Computed values

[HSE06] ZrSiO4 (I41/amd, #141), chlorine-on-oxygen substitution: distance from the Cl atom to its nearest neighbour, Si (charge +1) = 2.05 Å, displacement of the Cl atom from the lattice site (charge +1) = 0.32 Å, distance from the Cl atom to its nearest neighbour, Zr (charge -1) = 2.39 Å, displacement of the Cl atom from the lattice site (charge -1) = 0.24 Å
[r²SCAN] diamond cubic Si, interstitial chlorine: distance from the Cl atom to its nearest neighbour, Si (charge +1) = 2.11 Å
[DD-RSH-CAM] HfSiO4 (I41/amd, #141), chlorine-on-oxygen substitution: distance from the Cl atom to its nearest neighbour, Si (charge +1) = 2.05 Å, displacement of the Cl atom from the lattice site (charge +1) = 0.15 Å, distance from the Cl atom to its nearest neighbour, Hf (charge -1) = 2.38 Å, displacement of the Cl atom from the lattice site (charge -1) = 0.23 Å
[DD-RSH-CAM] Si2ON2 (Cmc21, #36), chlorine-on-nitrogen substitution: distance from the Cl atom to its nearest neighbour, Si (charge +2) = 2.10 Å, displacement of the Cl atom from the lattice site (charge +2) = 0.51 Å, distance from the Cl atom to its nearest neighbour, Si (charge 0) = 2.10 Å, displacement of the Cl atom from the lattice site (charge 0) = 2.01 Å, distance from the Cl atom to its nearest neighbour, Si (charge -1) = 2.48 Å, displacement of the Cl atom from the lattice site (charge -1) = 2.10 Å